DFT results

Si on C's site near the interface of SiO2 on 4H-SiC(1-100), 1.9 Å into the 4H-SiC from interface 1, at a site bonded to 4 Si
functional: r2SCAN
remark: one site in one model; the same calculation in HSE06 missed its lab check
transition level above valence band of 4H-SiC (+1/0): 0.00 eV